Simulation summary

Calculations on HfTiC2 (space group Cmmm, no. 65) with GGA-PBE yield a density of states within about 0.2 eV of the Fermi level of 0.250 states/eV per atom and a mean Fermi velocity of 5.863 10⁵ m/s.
With rSCAN, we obtain for Nb2Ti6Si7Ge (space group Pmmm, no. 47) a density of states within about 0.4 eV of the Fermi level of 0.554 states/eV per atom.